Computed values

When Na2Ca2OsO6 [C2/m] is calculated with r2SCAN, the me* is 41.00 mₑ.
When AgTaCl6 [R-3] is calculated with r2SCAN+rVV10, the volume per atom is 24.0 Å³/atom.